Calculated properties

1. triclinic ordered Ga<sub>0.5</sub>Al<sub>0.5</sub>As [No. 1], neutral Ga-on-Al antisite (site 2 of 2), 36-atom supercell, referenced to the pure elements: PET-OMat-S+D3(BJ) (machine-learned potential) formation energy E<sub>f</sub> 0.24 eV
2. tetragonal Si<sub>3</sub>C [No. 115], neutral missing Si atom (next to 4 Si), Si-rich limit, 32-atom supercell: r2SCAN (remark: doubtful: it includes the strain energy of another functional's geometry) formation energy E<sub>f</sub> -0.46 eV
3. monoclinic ordered Hf<sub>0.8</sub>Zr<sub>0.2</sub>C [No. 12], neutral missing Hf atom (site 2 of 2), 30-atom supercell, referenced to the pure elements: r2SCAN+rVV10 (remark: doubtful: it includes the strain energy of another functional's geometry) formation energy E<sub>f</sub> 9.98 eV
4. orthorhombic NiAl<sub>3</sub> [No. 65], neutral missing Al atom (next to 8 Al and 4 Ni), Ni-rich limit, 32-atom supercell: r2SCAN (remark: doubtful) formation energy E<sub>f</sub> 0.84 eV
5. rhombohedral ordered LiTa<sub>0.5</sub>Nb<sub>0.5</sub>O<sub>3</sub> [No. 146], neutral missing O atom (site 2 of 2), 40-atom supercell, referenced to the pure elements: PBEsol (remark: doubtful: it includes the strain energy of another functional's geometry) formation energy E<sub>f</sub> 6.31 eV
6. trigonal NbS [No. 164], neutral missing S atom, Nb-rich limit, 36-atom supercell: PBEsol formation energy E<sub>f</sub> 0.73 eV
7. defect chalcopyrite CdGa<sub>2</sub>Te<sub>4</sub> [No. 82], neutral missing Ga atom (site 2 of 2), 35-atom supercell, referenced to the pure elements: r2SCAN (remark: doubtful: it includes the strain energy of another functional's geometry) formation energy E<sub>f</sub> 2.62 eV
8. monoclinic ordered Sn<sub>1.5</sub>Ge<sub>0.5</sub>SiN<sub>4</sub> [No. 6], neutral Si-on-Sn antisite (site 2 of 3), 28-atom supercell, referenced to the pure elements: PBE (remark: doubtful: it includes the strain energy of another functional's geometry) formation energy E<sub>f</sub> -2.97 eV
9. monoclinic ordered Ga<sub>0.25</sub>Al<sub>0.75</sub>As<sub>0.5</sub>Sb<sub>0.25</sub>P<sub>0.25</sub> [No. 6], neutral missing Al atom (next to 3 As and 1 Sb), 32-atom supercell, referenced to the pure elements: PBEsol formation energy E<sub>f</sub> 2.51 eV
10. orthorhombic TaAsO<sub>5</sub> [No. 62], neutral As-on-Ta antisite, 28-atom supercell, referenced to the pure elements: SevenNet-0 (machine-learned potential) formation energy E<sub>f</sub> 8.16 eV
11. TiN [P63/mmc], neutral Ti vacancy, 36-atom cell, N-rich: SCAN (remark: doubtful: it includes the strain energy of another functional's geometry) formation energy E<sub>f</sub> 0.55 eV
12. rhombohedral Al<sub>2</sub>CTe [No. 160], neutral missing Al atom (4-fold site), 28-atom supercell, referenced to the pure elements: PBEsol formation energy E<sub>f</sub> 1.92 eV